Computed values

PBEsol gives Ge5SSe3Te (R3m) (remark: doubtful: it relaxed to a cell whose proportions differ from the given one's by over 8%) a lowest q = 0 optical phonon frequency ν_opt (minus sign if imaginary) of 43.44 cm-1. BEEF-vdW gives PtHfS2Se2 (P-3m1, No. 164) a theoretical Eg of 0.6 eV. r2SCAN gives Nb3Ta4 (P6/mmm, No. 191) an average DOS within approximately ±0.4 eV of the Fermi level of 0.910 states/eV per atom and an ω_max(Γ) of the simulation cell of 323.7 cm-1. N12 predicts that Sn2Rh (Fm-3m, No. 225) has an average DOS within approximately ±0.2 eV of the Fermi level of 0.387 states/eV per atom, an average vF of 8.392 10⁵ m/s, a polycrystalline shear modulus in the Voigt-Reuss-Hill approximation of 36.22 GPa, a Young's modulus (Voigt–Reuss–Hill average) of 97.89 GPa, a c11 of 160.8 GPa and a c12 of 84.32 GPa. PET-MAD-S 1.6 (machine-learned potential) predicts that SnZrBa2O6 (Fm-3m, No. 225) (at 4.5 GPa) has a cell volume per atom of 14 Å3/atom. PET-OMAD-S (machine-learned potential) predicts that RhLiRbCsBr6 (P3m1, No. 156) (-1.5% biaxial strain in the (11-20) plane) has an E_strain of 1.137 meV atom⁻¹ and a half-trace of the in-plane stress tensor (compression negative) of -0.415 GPa. PBEsol predicts that PbSnMg6NF (F-43m, No. 216) has a B0 of 61 GPa. r2SCAN gives ZnCuAuPt (Pmmm, No. 47) a cell volume per atom of 14 Å3/atom. HSE06 gives Ti2Se (P63/mmc, No. 194) (-3.6% biaxial strain in the (0001) plane) (remark: without LO-TO splitting) a highest phonon wavenumber at q = 0 (without LO–TO splitting) of 355 cm-1. PBEsol gives AlNi2AgO4 (I-42m, No. 121) (+2.4% biaxial strain in the (110) plane, other dimensions held) a largest single-site spin moment (m_max) of 1.498 μB, an E_strain of 12.19 meV atom⁻¹ and a half-trace of the in-plane stress tensor (compression negative) of 6.703 GPa. r2SCAN predicts that manganese orthovanadate (P-1, No. 2) (remark: without LO-TO splitting) has a highest phonon wavenumber at q = 0 (without LO–TO splitting) of 846 cm-1. HSE06 predicts that TlMgLiO3 (Imm2, No. 44) has a theoretical direct band gap of 2.713 eV. SCAN+rVV10 predicts that MoWTiTa (P4mm, No. 99) has a theoretical Eg of 0.0 eV. HSE06 gives SnSc2SeS3 (Cm, No. 8) a cell volume per atom of 25 Å3/atom. TASK gives Nb2LuYO8 (I-4, No. 82) (remark: doubtful) a hole conductivity effective mass (directional harmonic mean) of 2.248 m0. rev-vdW-DF2 gives AlPtLi2 (F-43m, No. 216) an average DOS within approximately ±0.2 eV of the Fermi level of 0.344 states/eV per atom and an average vF of 8.495 10⁵ m/s. r2SCAN+rVV10 gives PbGeSi (C2/m) an average DOS within approximately ±0.2 eV of the Fermi level of 0.091 states/eV per atom. PET-OMat-S (machine-learned potential) predicts that Zn2PdLaSi (Imm2, No. 44) (remark: without LO-TO splitting) has a highest phonon wavenumber at q = 0 (without LO–TO splitting) of 291 cm-1. PET-OMAD-S (machine-learned potential) gives Ba2SeH2 (I4/mmm, No. 139) a lowest q = 0 optical phonon frequency ν_opt (minus sign if imaginary) of 68.90 cm-1. r2SCAN+D3(BJ) predicts that Pd2Te2IBr3 (Pm) (remark: doubtful: the gap is so narrow that the bands may be inverted) has an average electron effective mass of 0.50 m0. TASK predicts that Mo3TaS4Se2Te2 (P3m1, No. 156) has an average DOS within approximately ±0.4 eV of the Fermi level of 0.344 states/eV per atom. HSE06+D3(BJ) gives AlSeCl7 (P1, No. 1) (at 6 GPa) a theoretical Eg of 4.0 eV. PBEsol predicts that In2CuAuTe4 (I-42m, No. 121) (remark: without LO-TO splitting) has a highest phonon wavenumber at q = 0 (without LO–TO splitting) of 175 cm-1. PET-OMat-S (machine-learned potential) predicts that W2NbC2N (Amm2, No. 38) has a lowest q = 0 optical phonon frequency ν_opt (minus sign if imaginary) of 194.5 cm-1.